Rb2K2PdO4 (space group C2/m) by r²SCAN => m*_DOS (electrons) 10 mₑ, conduction-band effective DOS at room temperature 8e+20 cm⁻³, separation between the lowest conduction band and the next one of the same spin 0.01 eV, hole effective mass m_h* 17 mₑ, hole DOS mass m_dh 14 mₑ, effective density of states in the valence band at room temperature 1.3e+21 cm⁻³
LaPd2Al2 (space group I4/mmm) by r²SCAN => lightness (L*) 79, a* 3, colour coordinate b* 13, chroma (C*_ab) 13